- LiAgF2 (space group I-42d, #122): DFT-LDA calculated Eg 1.11 eV
- NbWO4 (space group P-6m2, #187): DFT (PBEsol) calculated Eg 0.00 eV
- SrZrPd4Ga4 (space group P4mm), -1.5% biaxial strain in the (001) plane: DFT (PBEsol) calculated Eg 0.00 eV
- CuAu-I-type GaSb0.5As0.5: r2SCAN+SOC (remark: doubtful: the gap is so narrow that the bands may be crossed or inverted) calculated Eg 0.06 eV [measured: GaSb0.5As0.5 (alloy, F-43m): band gap 0.81 eV]
- Ga2Al2P3As (space group Pm): PBE0@PBE calculated Eg 2.61 eV
- Sb2S3 (space group R-3m): GW (G0W0 from PBE) calculated Eg 0.40 eV [measured: Sb2S3 (Pnma): band gap 1.62 eV]
- Li2Co3TaO8 (space group R-3m, #166), ε_[0001] = +2%, uniaxial: GLLB-SC calculated Eg 2.39 eV
- 2H-WSe2 (space group P63/mmc), -1.5% biaxial strain in the (0001) plane: GW (G0W0 from PBE) calculated Eg 1.19 eV [measured: unstrained WSe2 (layer-type, P63/mmc): band gap 1.2 eV]
- Li2CdZnP2 (space group R3m, #160), +2% (0001) biaxial strain, out-of-plane dimension fixed: HSE06@PBE calculated Eg 1.63 eV
- rutile TiO2, ε_[100] = +1%, uniaxial: GW (G0W0 from PBEsol) (remark: doubtful: the step to a band edge, which was taken from another method's bands, may not hold here) calculated Eg 3.24 eV [measured: unstrained TiO2 (rutile, P42/mnm): band gap 3.0 eV (bulk)]
- LiC (space group I4_1/acd, #142): HSE06@PBE calculated Eg 4.49 eV
- CuSnAl2S5 (space group P3m1, #156), 4 GPa: DFT (PBE) calculated Eg 0.00 eV
- AuAlPBr (space group R3m): DFT (PBE) calculated Eg 0.00 eV
- AgAl5Se8 (space group F-43m, #216), -4.5% (001) biaxial strain, out-of-plane dimension fixed: HSE06@PBE calculated Eg 1.68 eV
- ordered Ge0.6Si0.4 (space group R3m, #160), under biaxial strain of +1.5% in the (100) plane: HSE06 hybrid DFT calculated Eg 0.84 eV [measured: Ge0.6Si0.4 (alloy, amorphous): optical gap 1.53 eV (film, hydrogenated (about 10 at.% H), E04 gap (absorption 10^4 cm-1), photothermal deflection spectroscopy)]
- KErH2 (space group P-3m1, #164): DFT (PBE) calculated Eg 0.00 eV
- Cd4S3Se (space group P3m1): DFT (PBEsol) calculated Eg 0.66 eV
- ordered AlP0.5As0.5 (space group R3m, #160), ε_[0001] = -1.5%, uniaxial: HSE06@PBE calculated Eg 2.07 eV
- SrSnS3 (space group R3m, #160), 6 GPa: HSE06@PBE calculated Eg 0.90 eV
- Cu3HgC (space group Pm-3m, #221), under biaxial strain of +1.2% in the (001) plane: r2SCAN meta-GGA calculated Eg 0.00 eV
- La2YTaO7 (space group Cmmm, #65): PW91 calculated Eg 3.33 eV
- Sn3N4 (space group P6_3/m, #176), optimized under 20 GPa with P63 as input: mBJ calculated Eg 2.42 eV [measured: Sn3N4 (γ, spinel, Fd-3m) at ambient pressure: band gap 1.55 eV]
- Fe2Co3Pt (space group Cmmm, #65), under biaxial strain of -1.6% in the (100) plane: DFT (PBEsol) calculated Eg 0.00 eV
- Zn3STe2 (space group P3m1, #156): DFT (PBEsol) calculated Eg 0.39 eV